r2SCAN run on amorphous W68Ti17Al15 (remark: a learned potential made the glass; some cells are partly ordered) finished: density = 14.0 g/cm³
r2SCAN+rVV10 run on melt-quenched amorphous 58ZrO2·42HfO2 (remark: a learned potential made the glass) finished: density = 7.185 g/cm³, Young's modulus = 140.994 GPa, mean coordination of the cations = 6.550, mean bond length = 2.129 Å, formation energy = -3.685 eV/atom
r2SCAN run on a-Ni71P23Si6 (remark: a learned potential made the glass) finished: density = 7.598 g/cm³, mean coordination = 11.3, mean bond length = 2.448 Å, formation energy = -0.406 eV/atom
r2SCAN+rVV10 run on melt-quenched amorphous Hf0.85Sc0.08Si0.07O1.627N0.222 (remark: a learned potential made the glass) finished: density = 8.838 g/cm³, Young's modulus = 145.183 GPa, mean coordination of the cations = 6.163, mean bond length = 2.094 Å, formation energy = -3.417 eV/atom
r2SCAN run on amorphous Fe75P18W7 (remark: a learned potential made the glass) finished: density = 8.25 g/cm³
r2SCAN+rVV10 run on melt-quenched amorphous Ge33Se51Te16 (remark: a learned potential made the glass) finished: density = 4.53 g/cm³
a learned potential run on amorphous Si75Al10La8Mg7 oxide finished: density = 2.611 g/cm³, number density = 67.595 atoms/nm³, mean coordination of the cations = 4.269
r2SCAN+rVV10 run on melt-quenched amorphous 52La2O3-48Nb2O5 (mol%) (remark: a learned potential made the glass) finished: density = 5.525 g/cm³, Young's modulus = 77.769 GPa, mean coordination of the cations = 6.574, mean bond length = 2.287 Å, formation energy = -3.372 eV/atom
r2SCAN+rVV10 run on amorphous In61Ge25Zr14 oxide (remark: a learned potential made the glass) finished: density = 6.08 g/cm³
r2SCAN+rVV10 run on melt-quenched amorphous As44Se56 (remark: a learned potential made the glass) finished: density = 4.422 g/cm³, Young's modulus = 15.493 GPa, mean coordination = 2.440, mean bond length = 2.431 Å, formation energy = -0.034 eV/atom
r2SCAN run on a-Co45Fe29B26 (remark: a learned potential made the glass) finished: density = 7.795 g/cm³, mean coordination = 12.125, mean bond length = 2.400 Å, formation energy = -0.013 eV/atom
r2SCAN+rVV10 run on melt-quenched amorphous 42.9In2O3·57.1SnO2 (remark: a learned potential made the glass) finished: density = 6.801 g/cm³, Young's modulus = 121.216 GPa, mean coordination of the cations = 5.800, mean bond length = 2.127 Å, formation energy = -1.781 eV/atom